First-principles data

HSE06 on r2SCAN geometries gives an O atom (bonded to 1 In and 3 Zn at 1.98 to 2.15 Å) in amorphous InGaZnO4 of low density (4.75 g/cm³) (defect-free, quenched sample 7) (remark: such values missed their lab check; a learned potential made the glass; the sign means little, as η is near 1) a ¹⁷O quadrupole coupling constant (C_Q) of -3.15 MHz.